r²SCAN predicts that the 119Sn Mössbauer spectrum of GaSn [Pmmn] has a chemical isomer shift of tin relative to SnO2 or CaSnO3 of 2.90 mm/s, a Mössbauer quadrupole splitting of tin of 0.29 mm/s, a tin electric field gradient (V_zz) of -3.36 ×10²¹ V/m² and an asymmetry parameter of the electric field gradient at Sn of 0.38.
r²SCAN+rVV10 predicts that the 119Sn Mössbauer effect in Au3 Bi3 Sn2 [Cmcm, #63] has a chemical isomer shift of tin relative to SnO2 or CaSnO3 of 2.52 mm/s, a Mössbauer quadrupole splitting of tin of 0.73 mm/s, a tin electric field gradient (V_zz) of -8.19 ×10²¹ V/m² and an asymmetry parameter of the electric field gradient at Sn of 0.70.
r²SCAN+rVV10 gives the 119Sn Mössbauer effect in S4 Sn1 Ti1 [P2/m, #10] a chemical isomer shift of tin relative to SnO2 or CaSnO3 of 1.10 mm/s, a Mössbauer quadrupole splitting of tin of -0.50 mm/s, a tin electric field gradient (V_zz) of 6.05 ×10²¹ V/m² and an asymmetry parameter of the electric field gradient at Sn of 0.08.
r²SCAN+rVV10 predicts that the 119Sn Mössbauer effect in Ag1 Bi1 S3 Sn1 [P21/m, #11] has a chemical isomer shift of tin relative to SnO2 or CaSnO3 of 3.76 mm/s, a Mössbauer quadrupole splitting of tin of -0.51 mm/s, a tin electric field gradient (V_zz) of 6.09 ×10²¹ V/m² and an asymmetry parameter of the electric field gradient at Sn of 0.17.
r²SCAN gives the 119Sn Mössbauer effect in Sn2 Sr5 [Ibam, #72] a chemical isomer shift of tin relative to SnO2 or CaSnO3 of 1.84 mm/s, a Mössbauer quadrupole splitting of tin of 0.29 mm/s, a tin electric field gradient (V_zz) of -3.40 ×10²¹ V/m² and an asymmetry parameter of the electric field gradient at Sn of 0.50.
r²SCAN predicts that the 119Sn Mössbauer effect in Ca2 Pd6 Sn1 [C2/m, #12] has a chemical isomer shift of tin relative to SnO2 or CaSnO3 of 1.65 mm/s, a Mössbauer quadrupole splitting of tin of 1.27 mm/s, a tin electric field gradient (V_zz) of -15.3 ×10²¹ V/m² and an asymmetry parameter of the electric field gradient at Sn of 0.13.
r²SCAN+rVV10 gives the 119Sn Mössbauer effect in C8H20N2O2Sn [Aea2, #41] a chemical isomer shift of tin relative to SnO2 or CaSnO3 of 2.64 mm/s, a Mössbauer quadrupole splitting of tin of 2.41 mm/s, a tin electric field gradient (V_zz) of -27.9 ×10²¹ V/m² and an asymmetry parameter of the electric field gradient at Sn of 0.51.
r²SCAN+rVV10 predicts that the 119Sn Mössbauer spectrum of ThSnI6 [P-31c] has a chemical isomer shift of tin relative to SnO2 or CaSnO3 of 3.99 mm/s, a Mössbauer quadrupole splitting of tin of -0.02 mm/s, a tin electric field gradient (V_zz) of 0.29 ×10²¹ V/m² and an asymmetry parameter of the electric field gradient at Sn of 0.00.
r²SCAN predicts that the 119Sn Mössbauer spectrum of EuSnF7 [P21/c] has a chemical isomer shift of tin relative to SnO2 or CaSnO3 of -0.38 mm/s, a Mössbauer quadrupole splitting of tin of 0.10 mm/s, a tin electric field gradient (V_zz) of -1.24 ×10²¹ V/m² and an asymmetry parameter of the electric field gradient at Sn of 0.22.
r²SCAN gives the 119Sn Mössbauer effect in Cu2 Pd1 S4 Sn1 [I-42m, #121] a chemical isomer shift of tin relative to SnO2 or CaSnO3 of 1.80 mm/s, a Mössbauer quadrupole splitting of tin of 0.31 mm/s, a tin electric field gradient (V_zz) of -3.79 ×10²¹ V/m² and an asymmetry parameter of the electric field gradient at Sn of 0.00.
r²SCAN predicts that the 119Sn Mössbauer effect in Ba1 Nb2 O8 Sn1 [C2/m, #12] has a chemical isomer shift of tin relative to SnO2 or CaSnO3 of -0.04 mm/s, a Mössbauer quadrupole splitting of tin of 0.39 mm/s, a tin electric field gradient (V_zz) of -4.67 ×10²¹ V/m² and an asymmetry parameter of the electric field gradient at Sn of 0.24.
r²SCAN+rVV10 predicts that the 119Sn Mössbauer effect in Se8 Sn2 Zr3 [C2/m, #12] has a chemical isomer shift of tin relative to SnO2 or CaSnO3 of 3.75 mm/s, a Mössbauer quadrupole splitting of tin of -0.70 mm/s, a tin electric field gradient (V_zz) of 8.23 ×10²¹ V/m² and an asymmetry parameter of the electric field gradient at Sn of 0.41.